crystal; case; method; remark; encounter complex energy relative to the infinitely separated molecule and glass [eV]
GeO2 (amorphous); reaction Ge-O + H2O → Ge-OH + H-O of one molecule with one Ge-O bond, for one 1.75 Å Ge–O bond chosen for its low-energy transition state, attacked Ge coordinated by 4 O, leaving O by 2 Ge, Ge–O–Ge angle 126°; r²SCAN+rVV10; "not checked against measurements; a learned potential made the glass"; -0.78
Zn2SiO4 (amorphous); reaction Zn-O + H2O → Zn-OH + H-O of one molecule with one Zn-O bond, attack at Zn in 5-fold O coordination, breaking a typical 2.07 Å bond to O, which has 1 Si and 3 Zn nearest neighbors and bond angles of 96°, 117° and 121° with that bond; r²SCAN on r²SCAN+rVV10 geometries; "not checked against measurements; a learned potential made the glass; other bonds change too; the search is unsure in glasses with a metal"; 0.76
BSG (Si30B8O72, B:Si = 4:15); reaction B-O + H2O → B-OH + H-O of one molecule with one B-O bond, for cleavage of an individual 1.37 Å B–O bond chosen for a low-lying transition state, target B bearing 3 O, departing O shared by 1 B and 1 Si, bridging angle 124°; r²SCAN on r²SCAN+rVV10 geometries; "not checked against measurements; the glass is a bond-switching model"; -0.39
organosilicate glass (SiCOH) with 25% of its bridges as Si-CH2-Si (Si32C16O48H32 model); reaction Si-O + NH3 → Si-NH2 + H-O of one molecule with one Si-O bond, at a typical Si–O–Si linkage of 131°, breaking bond 1.64 Å, target Si bonded to 2 O and 2 C, leaving O to 2 Si; rev-vdW-DF2 on r²SCAN+rVV10 geometries; "not checked against measurements; the glass is a bond-switching model"; -0.21
Ta3N5 (amorphous); reaction Ta-N + H2O → Ta-OH + H-N of one molecule with one Ta-N bond, one bond selected for low TS and product energies, r = 1.93 Å, CN(attacked Ta) = 6 N, CN(leaving N) = 2 Ta, angle at the leaving atom 145°; rev-vdW-DF2 on r²SCAN+rVV10 geometries; "not checked against measurements; a learned potential made the glass; other bonds change too; the search is unsure in glasses with a metal"; -0.28
Si4O5N2 (amorphous); reaction Si-N + HF → Si-F + H-N of one molecule with one Si-N bond, one representative 1.71 Å bond, attacked Si coordinated by 1 O and 3 N, leaving N by 3 Si at 113° and 119° to that bond; PBE0-D3(BJ) on r²SCAN+rVV10 geometries; "not checked against measurements; a learned potential made the glass"; -0.42
a-SiC:H with 42 at.% H (modeled as Si40C44H60); reaction Si-C + H2 → Si-H + H-C of one molecule with one Si-C bond, attack at Si in 4-fold C coordination, breaking a typical 1.89 Å bond to C, which has 2 H and 2 Si nearest neighbors and bond angles of 105°, 107° and 115° with that bond; r²SCAN+rVV10; "not checked against measurements; the glass is a bond-switching model"; -0.04
silicon-rich hydrogenated amorphous silicon nitride (SiN:H) with 13% H (modelled as Si52N56H16); reaction Si-N + H2 → Si-H + H-N of one molecule with one Si-N bond, at one 1.75 Å bond picked as typical, with the attacked Si bonded to 4 N, and the leaving N to 3 Si at angles of 125° and 127° to the bond; r²SCAN+rVV10; "not checked against measurements; the glass is a bond-switching model"; -0.15
amorphous SiBCN with 8% H (modelled as Si28B24N54C8H10); reaction B-C + H2 → B-H + H-C of one molecule with one B-C bond, at one 1.57 Å bond picked as typical, with the attacked B bonded to 2 N and 1 C, and the leaving C to 2 B and 2 Si at angles of 108°, 113° and 114° to the bond; r²SCAN on r²SCAN+rVV10 geometries; "not checked against measurements; the glass is a bond-switching model; this glass's gap and easiest reactions may be those of defects"; 0.49
hydrogenated amorphous silicon carbonitride (SiCN:H) with 21% H (modelled as Si46N32C26H28); reaction Si-H + H2O → Si-OH + H2 of one molecule with one Si-H bond, at one 1.46 Å bond picked as typical, with the attacked Si bonded to 1 H and 3 N, and the leaving H to 1 Si; rev-vdW-DF2 on r²SCAN+rVV10 geometries; "not checked against measurements; the glass is a bond-switching model; other bonds change too; this glass's gap and easiest reactions may be those of defects"; -0.23
low-k organosilicate glass (SiCOH) with a 1:1 CH3:Si ratio (Si22C22O33H66 supercell); reaction Si-O + HF → Si-F + H-O of one molecule with one Si-O bond, site selected for a low-energy activated complex, Si–O distance 1.63 Å, first shell of 3 O and 1 C for the attacked Si and 2 Si for the leaving O, Si–O–Si = 132°; r²SCAN on r²SCAN+rVV10 geometries; "not checked against measurements; the glass is a bond-switching model"; -0.44
organosilicate glass (SiCOH) with CH3/Si = 2/3 (Si27C18O45H54 model); reaction Si-CH3 + H2S → Si-SH + CH4 of one molecule with one Si-CH3 bond, scission of one 1.84 Å bond chosen for its low-energy product, with 3 O and 1 C around the attacked silicon and 3 H and 1 Si around the leaving carbon, whose other bonds lie 110°, 111° and 111° from it; r²SCAN on r²SCAN+rVV10 geometries; "not checked against measurements; the glass is a bond-switching model"; -0.13
low-density SiO2 glass; reaction Si-O + H2O → Si-OH + H-O of one molecule with one Si-O bond, scission of a representative 1.61 Å bond, with 4 O around the attacked silicon and 2 Si subtending 146° at the leaving oxygen; r²SCAN+rVV10; "not checked against measurements; the glass is a bond-switching model"; -0.40
fluorosilicate glass (SiOF) with 7% F (modelled as Si36F8O68); reaction Si-F + H2O → Si-OH + HF of one molecule with one Si-F bond, at one 1.58 Å bond picked for a low product, with the attacked Si bonded to 1 F and 3 O, and the leaving F to 1 Si; r²SCAN+rVV10; "not checked against measurements; the glass is a bond-switching model"; -0.57
Si30C10O55H30 model of organosilicate glass (SiCOH) with a methyl-to-silicon ratio of 1:3; reaction Si-CH3 + HF → Si-F + CH4 of one molecule with one Si-CH3 bond, one representative site, d(Si–C) = 1.84 Å, attacked Si bound to 3 O + 1 C, leaving C to 3 H + 1 Si, ∠Si–C–X = 111°, 111°, 111°; r²SCAN+rVV10; "not checked against measurements; the glass is a bond-switching model"; -0.55
a-SiCN:H with 39 at.% H (modeled as Si36N22C28H54); reaction Si-CH3 + NH3 → Si-NH2 + CH4 of one molecule with one Si-CH3 bond, attack on Si bonded to 2 N and 2 C, cleaving one 1.87 Å bond to C that carries 3 H and 1 Si, at 109°, 110° and 114° to that bond, site chosen for low TS energy; rev-vdW-DF2 on r²SCAN+rVV10 geometries; "not checked against measurements; the glass is a bond-switching model"; -0.24
amorphous La2Si2O7; reaction Si-O + H2O → Si-OH + H-O of one molecule with one Si-O bond, at one 1.6 Å bond picked as typical, with the attacked Si bonded to 4 O, and the leaving O to 1 Si and 2 La at angles of 124° and 134° to the bond; PBE0-D3(BJ) on r²SCAN+rVV10 geometries; "not checked against measurements; a learned potential made the glass; other bonds change too; the search is unsure in glasses with a metal"; -0.54
Si2N2O (amorphous); reaction Si-O + NH3 → Si-NH2 + H-O of one molecule with one Si-O bond, at a typical Si–O–Si linkage of 122°, breaking bond 1.61 Å, target Si bonded to 3 O and 1 N, leaving O to 2 Si; PBE0-D3(BJ) on r²SCAN+rVV10 geometries; "not checked against measurements; a learned potential made the glass; other bonds change too"; 0.09
phosphosilicate glass with one P to eight Si (modelled as Si32P4O74); reaction Si-O + HF → Si-F + H-O of one molecule with one Si-O bond, at one 1.6 Å bond picked as typical, with the attacked Si bonded to 4 O, and the leaving O to 2 Si at an angle of 156° to the bond; rev-vdW-DF2 on r²SCAN+rVV10 geometries; "not checked against measurements; the glass is a bond-switching model"; -0.45
amorphous TiO2; reaction Ti-O + H2O → Ti-OH + H-O of one molecule with one Ti-O bond, at one 1.77 Å bond picked as typical, with the attacked Ti bonded to 6 O, and the leaving O to 2 Ti at an angle of 155° to the bond; r²SCAN+rVV10; "not checked against measurements; a learned potential made the glass; other bonds change too; the search is unsure in glasses with a metal"; 0.14
LaAlO3 (amorphous); reaction La-O + NH3 → La-NH2 + H-O of one molecule with one La-O bond, one La–O bond (2.79 Å, chosen for a low saddle-point energy), La under attack 6-fold coordinated by O, leaving O 4-fold by La at 87°, 127° and 130° to the bond; r²SCAN+rVV10; "not checked against measurements; a learned potential made the glass; other bonds change too; the search is unsure in glasses with a metal"; -0.92
amorphous SiOCN with 11 at.% H (Si40O40N18C10H14 model); reaction Si-C + HF → Si-F + H-C of one molecule with one Si-C bond, single representative site, bond length 1.86 Å, nearest neighbors 2 O, 1 N and 1 C for the attacked Si and 2 H and 2 Si for the leaving C, whose other bonds lie at 109°, 110° and 112° to the breaking bond; rev-vdW-DF2 on r²SCAN+rVV10 geometries; "not checked against measurements; the glass is a bond-switching model"; -0.09
amorphous Zr2Al2O7; reaction Al-O + H2O → Al-OH + H-O of one molecule with one Al-O bond, at one 1.81 Å bond picked for a low transition state, with the attacked Al bonded to 5 O, and the leaving O to 1 Al and 2 Zr at angles of 101° and 125° to the bond; r²SCAN+rVV10; "not checked against measurements; a learned potential made the glass; other bonds change too; the search is unsure in glasses with a metal"; -0.01
Na2Si2O5 (amorphous); reaction Si-O + H2O → Si-OH + H-O of one molecule with one Si-O bond, for one 1.57 Å Si–O bond chosen for a low-energy transition state, attacked Si bonded to 4 O, leaving O bonded to 1 Si and 3 Na at 92°, 100° and 147° to that bond; r²SCAN+rVV10; "not checked against measurements; a learned potential made the glass; other bonds change too; the search is unsure in glasses with a metal"; -0.77